[B2GP-PLYP-D3(BJ)//ωB97X-D3(BJ)] the gas-phase dissociative ionization e⁻ + ZrF4(OMe2) → ZrF4⁺ + Me2O + 2 e⁻ (remark: not checked against measurements): 0 K thermochemical limit for the reaction = 14.96 eV
[ωB97M-V//ωB97X-D3(BJ)] gas-phase ion-pair formation e⁻ + Zn(OH)(Me-amd) → Zn(OH)⁻ + Me-amd⁺ (rearranged) + e⁻, Me-amd: N,N'-dimethylacetamidinato (remark: not checked against measurements): 0 K thermochemical limit for the reaction = 10.25 eV
[PBE0-D3(BJ)//ωB97X-D3(BJ)] reaction SO(g) + e⁻ → S⁺(g) + O⁻(g) + e⁻ (remark: not checked against measurements): 0 K thermochemical limit for the reaction = 14.44 eV
[r2SCAN-D4//ωB97X-D3(BJ)] gas-phase dissociative ionization e⁻ + HfCl(NMe2) → Hf(NMe2) + Cl⁺ + 2 e⁻ (remark: not checked against measurements; the spin-orbit correction may lower a closed shell slightly too much): 0 K thermochemical limit for the reaction = 18.37 eV
[ωB97M-V//ωB97X-D3(BJ)] gas-phase dissociative electron attachment e⁻ + Zn(iPr)2 → Zn(iPr) + iPr⁻ (remark: not checked against measurements): 0 K thermochemical limit for the reaction = 2.81 eV
[ωB97M-V//ωB97X-D3(BJ)] dissociative attachment (e + As(NH₂) → NH₂⁻ + As, gas phase) (remark: not checked against measurements; a ground state's spin is unsure): 0 K thermochemical limit for the reaction = 1.97 eV
[CCSD(T)//ωB97X-D3(BJ)] reaction TeBr(g) + e⁻ → Te⁺(g) + Br⁻(g) + e⁻ (remark: not checked against measurements): 0 K thermochemical limit for the reaction = 7.72 eV
[ωB97M-V//ωB97X-D3(BJ)] gas-phase dissociative ionization e⁻ + AsH(iPr) → AsH⁺ + iPr + 2 e⁻ (remark: not checked against measurements): 0 K thermochemical limit for the reaction = 11.72 eV
[CCSD(T)//ωB97X-D3(BJ)] gas-phase dissociative ionization e⁻ + EtOH → CH2CH2OH⁺ (rearranged) + H + 2 e⁻, parent molecule: ethanol: 0 K thermochemical limit for the reaction = 10.74 eV
[B2GP-PLYP-D3(BJ)//ωB97X-D3(BJ)] the gas-phase dissociative ionization e⁻ + LaCl2I → LaCl2⁺ + I + 2 e⁻ (remark: not checked against measurements; includes a large, rough spin-orbit shift): 0 K thermochemical limit for the reaction = 9.87 eV
[CCSD(T)//ωB97X-D3(BJ)] gas-phase dissociative ionization e⁻ + SiCl2(SMe2) → SiCl(SMe2)⁺ + Cl + 2 e⁻ (remark: not checked against measurements): 0 K thermochemical limit for the reaction = 10.43 eV
[CCSD(T)//ωB97X-D3(BJ)] the gas-phase dissociative ionization e⁻ + GeS2 → GeS⁺ + S + 2 e⁻ (remark: not checked against measurements): 0 K thermochemical limit for the reaction = 12.65 eV
[PBE0-D3(BJ)//ωB97X-D3(BJ)] gas-phase dissociative ionization e⁻ + GeH2(OMe2) → GeH(OMe2) + H⁺ + 2 e⁻ (remark: not checked against measurements): 0 K thermochemical limit for the reaction = 16.52 eV
[B2GP-PLYP-D3(BJ)//ωB97X-D3(BJ)] gas-phase EI fragmentation SiOF(OH) + e⁻ → [SiO(OH)]⁺ + F + 2e⁻ (remark: not checked against measurements): 0 K thermochemical limit for the reaction = 15.34 eV
[B2GP-PLYP-D3(BJ)//ωB97X-D3(BJ)] gas-phase EI fragmentation pathway InH₂(OH₂) + e⁻ → [InH₂]⁺ + H₂O + 2e⁻ (remark: not checked against measurements): 0 K thermochemical limit for the reaction = 6.98 eV
[r2SCAN-D4//ωB97X-D3(BJ)] the gas-phase ion-pair formation e⁻ + WMe4 → WMe3⁺ + CH3⁻ + e⁻ (remark: not checked against measurements; a ground state's spin is unsure): 0 K thermochemical limit for the reaction = 9.84 eV
[PBE0-D3(BJ)//ωB97X-D3(BJ)] gas-phase dissociative ionization e⁻ + IrMe(CO)2 → Ir(CO)2 + CH3⁺ + 2 e⁻ (remark: not checked against measurements): 0 K thermochemical limit for the reaction = 12.38 eV
[PBE0-D3(BJ)//ωB97X-D3(BJ)] polar dissociation of an isolated SnHCl₃ molecule to SnCl₃⁺ and H⁻ by electron impact (remark: not checked against measurements): 0 K thermochemical limit for the reaction = 10.91 eV
[ωB97M-V//ωB97X-D3(BJ)] gas-phase ion-pair formation e⁻ + TiCl(OMe) → TiCl⁺ + OCH3⁻ + e⁻ (remark: not checked against measurements; unsure, as CCSD(T) disagrees): 0 K thermochemical limit for the reaction = 10.19 eV
[r2SCAN-D4//ωB97X-D3(BJ)] the gas-phase dissociative ionization e⁻ + NiCl → Ni⁺ + Cl + 2 e⁻ (remark: not checked against measurements; the double hybrid and the other functionals disagree): 0 K thermochemical limit for the reaction = 12.08 eV
[CCSD(T)//ωB97X-D3(BJ)] gas-phase dissociative ionization e⁻ + AlPhCl → AlPh⁺ + Cl + 2 e⁻ (remark: not checked against measurements): 0 K thermochemical limit for the reaction = 11.24 eV
[B2GP-PLYP-D3(BJ)//ωB97X-D3(BJ)] gas-phase ion-pair formation e⁻ + Ir(MeCp) → Ir⁻ + MeCp⁺ + e⁻ (remark: not checked against measurements; a ground state's spin is unsure): 0 K thermochemical limit for the reaction = 9.42 eV
[ωB97M-V//ωB97X-D3(BJ)] the gas-phase ion-pair formation e⁻ + C4H2 → CHCCC⁺ + H⁻ + e⁻, parent molecule: butadiyne (remark: not checked against measurements; unsure, as CCSD(T) disagrees): 0 K thermochemical limit for the reaction = 14.67 eV
[r2SCAN-D4//ωB97X-D3(BJ)] gas-phase dissociative ionization e⁻ + MnMe2 → MnMe⁺ + CH3 + 2 e⁻ (remark: not checked against measurements): 0 K thermochemical limit for the reaction = 9.13 eV
[ωB97M-V//ωB97X-D3(BJ)] gas-phase EI fragmentation pathway AlH₃(AsH₃) + e⁻ → [AlH₃]⁺ + AsH₃ + 2e⁻ (remark: not checked against measurements): 0 K thermochemical limit for the reaction = 10.79 eV
[PBE0-D3(BJ)//ωB97X-D3(BJ)] the gas-phase ion-pair formation e⁻ + RhMe(CO)3 → Rh(CO)3⁺ + CH3⁻ + e⁻ (remark: not checked against measurements): 0 K thermochemical limit for the reaction = 9.90 eV
[ωB97M-V//ωB97X-D3(BJ)] dissociative ionization of gaseous ReO₂Cl₂ into ReOCl₂ + O⁺ + 2 e⁻ by electron impact (remark: not checked against measurements): 0 K thermochemical limit for the reaction = 19.21 eV
[ωB97M-V//ωB97X-D3(BJ)] gas-phase ion-pair formation e⁻ + WCp(CO)2 → WCp(CO)⁻ + CO⁺ + e⁻ (remark: not checked against measurements; a ground state's spin is unsure; spin-contaminated): 0 K thermochemical limit for the reaction = 15.58 eV
[B2GP-PLYP-D3(BJ)//ωB97X-D3(BJ)] dissociative ionization of gaseous V(CF₃)Cl₃ into V(CF₃)Cl₂ + Cl⁺ + 2 e⁻ by electron impact (remark: not checked against measurements): 0 K thermochemical limit for the reaction = 16.45 eV
[B2GP-PLYP-D3(BJ)//ωB97X-D3(BJ)] the gas-phase dissociative electron attachment e⁻ + Te(tBu) → Te + tBu⁻ (remark: not checked against measurements): 0 K thermochemical limit for the reaction = 2.13 eV
[ωB97M-V//ωB97X-D3(BJ)] the gas-phase dissociative electron attachment e⁻ + SnH(SiH3) → Sn(SiH3)⁻ + H (remark: not checked against measurements): 0 K thermochemical limit for the reaction = 1.06 eV
[PBE0-D3(BJ)//ωB97X-D3(BJ)] gas-phase dissociative electron attachment e⁻ + Ru(allyl)Br(CO)2 → RuBr(CO)2 + allyl⁻ (remark: not checked against measurements): 0 K thermochemical limit for the reaction = 1.83 eV